DFT results

CaAgAl3 (I4mm) by DFT-r2SCAN (remark: metallic, and in good metals electrons carry most of the heat) → B/G ratio 2.09, longitudinal wave speed c_L 5.53 km s⁻¹, shear-wave speed c_s 2.99 km s⁻¹, Debye velocity 3.34 km s⁻¹, Debye temperature 363 K, glass limit of κ_lat 0.86 W/(m K)
Li2GeTeO6 (R3) by DFT-r2SCAN → B/G ratio 2.34, longitudinal wave speed c_L 5.40 km s⁻¹, shear-wave speed c_s 2.82 km s⁻¹, Debye velocity 3.15 km s⁻¹, Debye temperature 430 K, glass limit of κ_lat 1.3 W/(m K)
tetragonal V-Ru-Pt compound V5Ru4Pt (P4/mmm, No. 123) by DFT-r2SCAN (remark: metallic, and in good metals electrons carry most of the heat) → B/G ratio 2.46, longitudinal wave speed c_L 5.80 km s⁻¹, shear-wave speed c_s 2.98 km s⁻¹, Debye velocity 3.34 km s⁻¹, Debye temperature 414 K, glass limit of κ_lat 1.1 W/(m K)
monoclinic rubidium cerium manganese oxide (Rb2CeMnO4) (P2/m, No. 10) by r2SCAN+U → B/G ratio 2.26, longitudinal wave speed c_L 4.91 km s⁻¹, shear-wave speed c_s 2.59 km s⁻¹, Debye velocity 2.90 km s⁻¹, Debye temperature 338 K, glass limit of κ_lat 0.86 W/(m K)
BaIrIn4 (Pmma) by DFT-r2SCAN (remark: metallic, and in good metals electrons carry most of the heat) → B/G ratio 1.74, longitudinal wave speed c_L 3.38 km s⁻¹, shear-wave speed c_s 1.93 km s⁻¹, Debye velocity 2.14 km s⁻¹, Debye temperature 216 K, glass limit of κ_lat 0.46 W/(m K)
X2-Sc2SiO5 (C2/c, No. 15) by DFT-r2SCAN → B/G ratio 1.93, longitudinal wave speed c_L 8.05 km s⁻¹, shear-wave speed c_s 4.45 km s⁻¹, Debye velocity 4.96 km s⁻¹, Debye temperature 650 K, glass limit of κ_lat 1.8 W/(m K)
cubic Hf-Mn-Fe compound HfMnFe4 (F-43m, No. 216) by DFT-r2SCAN (remark: metallic, and in good metals electrons carry most of the heat) → B/G ratio 1.73, longitudinal wave speed c_L 5.04 km s⁻¹, shear-wave speed c_s 2.88 km s⁻¹, Debye velocity 3.20 km s⁻¹, Debye temperature 401 K, glass limit of κ_lat 1.1 W/(m K)
AlPSe4 (C2/c) by r2SCAN+rVV10 → B/G ratio 1.96, longitudinal wave speed c_L 2.57 km s⁻¹, shear-wave speed c_s 1.41 km s⁻¹, Debye velocity 1.58 km s⁻¹, Debye temperature 154 K, glass limit of κ_lat 0.33 W/(m K)
rhombohedral Y-Rh-Cu-Sn compound YRh4CuSn2 (R-3m, No. 166) by DFT-r2SCAN (remark: metallic, and in good metals electrons carry most of the heat) → B/G ratio 3.29, longitudinal wave speed c_L 4.54 km s⁻¹, shear-wave speed c_s 2.11 km s⁻¹, Debye velocity 2.38 km s⁻¹, Debye temperature 279 K, glass limit of κ_lat 0.76 W/(m K)
tetragonal Fe-Al compound Fe3Al (P4/mmm, No. 123) by DFT-r2SCAN (remark: metallic, and in good metals electrons carry most of the heat) → B/G ratio 3.36, longitudinal wave speed c_L 5.65 km s⁻¹, shear-wave speed c_s 2.61 km s⁻¹, Debye velocity 2.94 km s⁻¹, Debye temperature 380 K, glass limit of κ_lat 1.1 W/(m K)
monoclinic Sr-Ag-In compound SrAg3In (Cm, No. 8) by DFT-r2SCAN (remark: metallic, and in good metals electrons carry most of the heat) → B/G ratio 4.41, longitudinal wave speed c_L 3.00 km s⁻¹, shear-wave speed c_s 1.25 km s⁻¹, Debye velocity 1.42 km s⁻¹, Debye temperature 145 K, glass limit of κ_lat 0.36 W/(m K)
Ba2TiS4 (P21/c) by r2SCAN+rVV10 → B/G ratio 2.49, longitudinal wave speed c_L 3.94 km s⁻¹, shear-wave speed c_s 2.02 km s⁻¹, Debye velocity 2.26 km s⁻¹, Debye temperature 223 K, glass limit of κ_lat 0.49 W/(m K)
orthorhombic Mg-Ga-Al compound MgGaAl14 (Amm2, No. 38) by DFT-r2SCAN (remark: metallic, and in good metals electrons carry most of the heat) → B/G ratio 2.99, longitudinal wave speed c_L 6.31 km s⁻¹, shear-wave speed c_s 3.03 km s⁻¹, Debye velocity 3.41 km s⁻¹, Debye temperature 400 K, glass limit of κ_lat 1.1 W/(m K)
trigonal YAgP2S6 (P-31c, No. 163) by r2SCAN+rVV10 → B/G ratio 1.89, longitudinal wave speed c_L 3.78 km s⁻¹, shear-wave speed c_s 2.11 km s⁻¹, Debye velocity 2.35 km s⁻¹, Debye temperature 248 K, glass limit of κ_lat 0.56 W/(m K)
monoclinic holmium cobalt germanide (Ho3Co2Ge4) (C2/m, No. 12) by DFT-r2SCAN (remark: metallic, and in good metals electrons carry most of the heat) → B/G ratio 1.64, longitudinal wave speed c_L 4.51 km s⁻¹, shear-wave speed c_s 2.61 km s⁻¹, Debye velocity 2.90 km s⁻¹, Debye temperature 327 K, glass limit of κ_lat 0.78 W/(m K)
rhombohedral thallium thulium telluride (TlTmTe2) (R-3m, No. 166) by r2SCAN+rVV10 → B/G ratio 1.63, longitudinal wave speed c_L 2.95 km s⁻¹, shear-wave speed c_s 1.71 km s⁻¹, Debye velocity 1.90 km s⁻¹, Debye temperature 176 K, glass limit of κ_lat 0.34 W/(m K)